Computed values

## polar orthorhombic (Pca21) HfO2 with Nd on 6.25% of the cation sites and compensating vacancies on 1.56% of the O sites, (001)-oriented film at -2% epitaxial strain, biaxial, one Hf30Nd2O63 special quasirandom structure, uniform switching in which polar layers become spacers and vice versa
r2SCAN meta-GGA results
remark: not checked against measurements
polarisation switching barrier: 75.6 meV per formula unit
energy of the switched state relative to the initial state, with the dopant sites unchanged: 32.1 meV per formula unit
Ps = ΔP/2 along the c axis: 53.5 μC cm⁻²

## polar orthorhombic (Pca21) HfO2 with Y on 6.25% of the cation sites and H on 3.12% of the anion sites, stress-free, one quasi-random Hf30Y2O62H2 cell, uniform polarization reversal through the tetragonal structure
r2SCAN meta-GGA results
remark: not checked against measurements
polarisation switching barrier: 78.6 meV per formula unit
energy of the switched state relative to the initial state, with the dopant sites unchanged: 18.8 meV per formula unit
Ps = ΔP/2 along the c axis: 48.2 μC cm⁻²

## polar orthorhombic (Pca21) Hf0.75Zr0.25O2 with Ca on 3.12% of the cation sites and compensating vacancies on 1.56% of the O sites, stress-free, one Hf23Zr8CaO63 SQS, homogeneous ferroelectric reversal along the tetragonal-mediated path
r²SCAN+rVV10 results
remark: not checked against measurements
polarisation switching barrier: 57.4 meV per formula unit
energy of the switched state relative to the initial state, with the dopant sites unchanged: 16.5 meV per formula unit
Ps = ΔP/2 along the c axis: 49.3 μC cm⁻²

## wurtzite ZnS with Cd on 50% of the cation sites, stress-free, one quasi-random Zn24Cd24S48 cell, uniform polarization reversal through the layered hexagonal structure
r²SCAN+rVV10 results
remark: not checked against measurements
polarisation switching barrier: 254.9 meV per formula unit
energy of the switched state relative to the initial state, with the dopant sites unchanged: 0.3 meV per formula unit
Ps = ΔP/2 along the c axis: 58.2 μC cm⁻²

## polar orthorhombic (Pca21) HfO2 with Sc on 6.25% of the cation sites and compensating vacancies on 1.56% of the O sites, film orientation (001), biaxial strain 0%, one Hf30Sc2O63 SQS, switching path: uniform, via Pbcm, oxygen through the cation planes
DFT-LDA results
remark: not checked against measurements
polarisation switching barrier: 164.8 meV per formula unit
energy of the switched state relative to the initial state, with the dopant sites unchanged: 1.7 meV per formula unit
Ps = ΔP/2 along the c axis: 67.0 μC cm⁻²

## polar orthorhombic (Pca21) Hf0.5Zr0.5O2 with Er on 6.25% of the cation sites and compensating vacancies on 1.56% of the O sites, (001)-oriented film at +2% epitaxial strain, biaxial, one Hf15Zr15Er2O63 special quasirandom structure, uniform switching in which polar layers become spacers and vice versa
GGA-PBEsol results
remark: not checked against measurements; probably an upper bound
polarisation switching barrier: 13.9 meV per formula unit

## Be/Si co-substituted wurtzite AlN with cation-site fractions of 4.17% Be and 4.17% Si, stress-free, single Al44Be2Si2N48 special quasirandom structure, collective polarization reversal through the hexagonal-BN-like intermediate
r2SCAN meta-GGA results
remark: not checked against measurements
polarisation switching barrier: 250.3 meV per formula unit
energy of the switched state relative to the initial state, with the dopant sites unchanged: -0.6 meV per formula unit
Ps = ΔP/2 along the c axis: 136.4 μC cm⁻²

## polar orthorhombic (Pca21) HfO2 with Y on 6.25% of the cation sites and compensating vacancies on 1.56% of the O sites, (001)-oriented film at +1% epitaxial strain, biaxial, one Hf30Y2O63 special quasirandom structure, uniform switching in which polar layers become spacers and vice versa
HSE06 on r²SCAN+rVV10 geometries results
remark: not checked against measurements; may be too low, as this method's own top may lie elsewhere
polarisation switching barrier: 25.6 meV per formula unit

## cation-codoped polar orthorhombic HfO2 containing Ba (3.12% of cation sites) and Nb (6.25% of cation sites), zero external stress, single Hf29Nb2BaO64 SQS cell, lowest-lying free (unconstrained) switching path found, 32-f.u. cell
r2SCAN meta-GGA results
remark: not checked against measurements; the saddle is unconfirmed
polarisation switching barrier: 49.6 meV per formula unit

## polar orthorhombic (Pca21) HfO2 with Sr on 6.25% of the cation sites and compensating vacancies on 3.12% of the O sites, film orientation (001), biaxial strain +2%, one Hf30Sr2O62 SQS, switching path: uniform, via Pbcm, oxygen through the cation planes
r²SCAN+rVV10 results
remark: not checked against measurements
polarisation switching barrier: 147.1 meV per formula unit
energy of the switched state relative to the initial state, with the dopant sites unchanged: 0.0 meV per formula unit
Ps = ΔP/2 along the c axis: 66.2 μC cm⁻²

## Ca/Ti co-substituted wurtzite AlN with cation-site fractions of 16.7% Ca and 16.7% Ti, (0001) film, +2% biaxial strain, one Al32Ca8Ti8N48 SQS, lowest-barrier unconstrained switching path found, 48 f.u.
r²SCAN+rVV10 results
remark: not checked against measurements
polarisation switching barrier: 43.5 meV per formula unit

## cation-codoped polar orthorhombic ZrO2 containing Ba (3.12% of cation sites) and Nb (6.25% of cation sites), zero stress, single Zr29Nb2BaO64 SQS cell, homogeneous polarization switching with polar and spacer layers interchanged
r²SCAN+rVV10 results
remark: not checked against measurements
polarisation switching barrier: 34.2 meV per formula unit
energy of the switched state relative to the initial state, with the dopant sites unchanged: -0.7 meV per formula unit
Ps = ΔP/2 along the c axis: 53.5 μC cm⁻²

## Sr/Sn co-substituted wurtzite AlN with cation-site fractions of 8.33% Sr and 8.33% Sn, zero external stress, single Al40Sr4Sn4N48 SQS cell, lowest-lying free (unconstrained) switching path found, 48-f.u. cell
HSE06 on r²SCAN+rVV10 geometries results
remark: not checked against measurements
polarisation switching barrier: 68.1 meV per formula unit

## orthorhombic Pca2₁ ZrO2, film orientation (101), biaxial strain +3%, switching mode uniform, path via Pbcm with O through the cation planes
HSE06 on r²SCAN+rVV10 geometries results
remark: not checked against measurements
polarisation switching barrier: 212.7 meV per formula unit

## polar orthorhombic (Pca21) Hf0.5Zr0.5O2 with Ho on 6.25% of the cation sites and compensating vacancies on 1.56% of the O sites, stress-free, one quasi-random Hf15Zr15Ho2O63 cell, uniform polarization reversal with oxygen crossing the cation planes, through Pbcm
r²SCAN+rVV10 results
remark: not checked against measurements
polarisation switching barrier: 146.3 meV per formula unit
energy of the switched state relative to the initial state, with the dopant sites unchanged: 3.6 meV per formula unit
Ps = ΔP/2 along the c axis: 66.4 μC cm⁻²

## Sn-alloyed polar Pca2₁ HfO2 with Sn on 6.25% of cation sites, film orientation (111), biaxial strain -2%, one Hf30Sn2O64 SQS, switching path: uniform, via Pbcm, oxygen through the cation planes
GGA-PBEsol results
remark: not checked against measurements
polarisation switching barrier: 146.2 meV per formula unit
energy of the switched state relative to the initial state, with the dopant sites unchanged: -3.3 meV per formula unit
Ps = ΔP/2 along the c axis: 67.2 μC cm⁻²

## o-ZrO2 (Pca2₁, polar) with 3.12% of O sites vacant and uncompensated, (111) film at -2% biaxial strain, Zr32O62 cell, lowest unconstrained path found for polarization reversal in 32 formula units
DFT-LDA results
remark: not checked against measurements; the path passes a structure below both polar states; a path that begins at a vacancy wasn't tried
polarisation switching barrier: 20.0 meV per formula unit

## wurtzite ZnO with 8.33% Cd on the cation sublattice, (0001) layer under equibiaxial strain of -2%, one Zn44Cd4O48 special quasi-random cell, domain-wall-free polarity inversion through the h-BN-like layered structure
HSE06 on r²SCAN+rVV10 geometries results
remark: not checked against measurements
polarisation switching barrier: 358.2 meV per formula unit

## Ce-alloyed polar Pca2₁ HfO2 with Ce on 12.5% of cation sites, film orientation (111), biaxial strain 0%, one Hf28Ce4O64 SQS, switching path: uniform, via Pbcm, oxygen through the cation planes
HSE06 on r²SCAN+rVV10 geometries results
remark: not checked against measurements
polarisation switching barrier: 192.2 meV per formula unit

## polar orthorhombic (Pca21) Hf0.5Zr0.5O2, (101) film at +1% biaxial strain, one quasi-random Hf16Zr16O64 cell, lowest unconstrained path found for polarization reversal in 32 formula units
r²SCAN+rVV10 results
remark: not checked against measurements; its saddle is one of uniform reversal
polarisation switching barrier: 55.1 meV per formula unit